Computed values

Task: estimate the PBE+U result for orthorhombic Sr2Sc2CoO6 (Cmce).
Answer: mean atomic volume 15 A^3/atom